Simulation summary

Q: What does r²SCAN give for Zn6Fe10S21 [Cm]?
A: The largest atomic magnetic moment is 3.60 μ_B, the μ_0M_s is 0.00 T, the magnitude of the spin polarisation P at the Fermi energy is 0.00 % and the ferromagnetic stabilization energy relative to the lowest competing magnetic order is -388 meV per magnetic atom.

Q: What does r2SCAN+rVV10 give for Hg3Bi2P4 [F222]?
A: The net magnetic moment μ is 0.00 μB/atom.

Q: What does r2SCAN+rVV10 give for ZrN2O5 [C2/m]?
A: The enthalpy of formation is -1.45 eV per atom.

Q: What does HSE give for AcAgPo2 [R-3m]?
A: The theoretical lowest direct bandgap is 1.19 eV and the theoretical band gap with SOC is 0.54 eV.